{"compound": "Ru(tmm)(CO)3* -> Ru(CO)3* + tmm* on Ru(10-15) with 8.9 O/nm² precoverage", "system": "1.69 nm² cell, tmm: trimethylenemethane", "method": "rev-vdW-DF2", "remark": "this method missed its lab check on clean surfaces' barriers; the layer rearranges into a higher form than its reference, and a lower one may exist; an adsorbed state may be short-lived; the layer has a lower arrangement that the search missed; the search may have missed a lower arrangement of the layer", "activation barrier relative to the adsorbed reactant [eV]": 1.14}